Task: estimate the HSE06 result for C interstitial in a stack of monoclinic HfO2(010) between two TiN(001) electrodes (2.1 Å from the outermost electrode layer at interface 1, areal density 9.4×10¹³ cm⁻²) (remark: one site in one model; the defect moves or rebonds away from this site; includes another atom's leaving its site; includes a wider rearrangement of the stack; only its sign was checked against measurements).
Answer: shift in electron barrier height (positive if the EWF increases) 1.00 eV

Q: What does LAK give for an O vacancy in a stack of amorphous ZrO2 between TiN(001) electrodes (2.0 Å from the electrode's outer plane at interface 1, at a site bonded to 1 Ti + 3 Zr, 8.6×10¹³ per cm²) (remark: one site in one model; the oxide holds a little charge at the Fermi level; only its sign was checked against measurements)?
A: The shift in electron barrier height (positive if the EWF increases) is -0.07 eV.